Simulation summary

crystal & system & theory & remark & isotropic hyperfine parameter a for In-115 [MHz] & A_min(¹¹⁵In) (hyperfine principal value of smallest magnitude) [MHz] & intermediate-magnitude principal value of the ¹¹⁵In hyperfine tensor [MHz] & largest-magnitude eigenvalue of the In-115 hyperfine matrix [MHz] \\
\hline
InGaZnO4 in a low-density amorphous state at 5.24 g/cm³ & In atom (neighbours O at 2.03, 2.05, 2.08, 2.11 and 2.54 Å; nearest metal Zn at 3.05 Å; 3.33 Å from the defect) at an O vacancy (charge +1; the missing O was bonded to 3 In and 1 Zn; nearest metals In at 1.6 Å, In at 2.0 Å, In at 2.8 Å, Zn at 2.8 Å and Zn at 3.3 Å) & r2SCAN & not checked against measurements; a learned potential made the glass; this method's Ga and In couplings were 30 to 70% too small in two measured radicals; the isotropic part lacks core polarization; this form is never the stable one in HSE06 & 48.4 & 46.0 & 46.5 & 52.8 \\